Simulation summary

Li₃Au (No. 123)
functional: PET-OMat-S (machine-learned potential)
energy of formation: -0.01 eV/atom

TiCuLa₂S₆ (No. 225)
functional: PBE
remark: doubtful: it includes the strain energy of another functional's geometry
energy of formation: -1.25 eV/atom

Mo₃In (No. 225)
functional: LDA
remark: doubtful: it includes the strain energy of another functional's geometry
energy of formation: 0.37 eV/atom

Sn₂Au₃Ni₃ (No. 166)
functional: r2SCAN+rVV10
remark: doubtful: it includes the strain energy of another functional's geometry
energy of formation: -0.01 eV/atom

ZnHg₂SeTe₂ (No. 119)
functional: SevenNet-l3i5 (machine-learned potential)
energy of formation: -0.28 eV/atom

Ni₃Co₅SiGe₃ (No. 156)
functional: MACE-MPA-0 (machine-learned potential)
energy of formation: -0.23 eV/atom

MoW₂Si₆ (No. 21)
functional: PBEsol
energy of formation: -0.45 eV/atom

In₄BrSe₂S (No. 8)
functional: MACE-MPA-0 (machine-learned potential)
energy of formation: -0.45 eV/atom

GaNi₄CuSe₈ (No. 216)
functional: PBEsol
energy of formation: -0.31 eV/atom

Ag₂H (No. 164)
functional: PBE+D3
energy of formation: 0.19 eV/atom

KScRu2O6 (Amm2)
functional: MACE-MPA-0 (machine-learned potential)
energy of formation: -1.65 eV/atom

AlRuLa₂O₆ (No. 123)
functional: PBE
remark: doubtful: it includes the strain energy of another functional's geometry
energy of formation: -2.68 eV/atom